First-principles data

r2SCAN on HSE06 geometries run on low quartz (silica), P at the O position, charge +1, spin 1, about C1 symmetry, nucleus: O with 2 Si at 1.59 to 1.64 Å, 3.09 Å from the atom with the most spin (remark: the ground state is unsure) finished: ¹⁷O NQCC = -4.93 MHz, site spin magnetisation (Voronoi-cell integration) = 0.052 electrons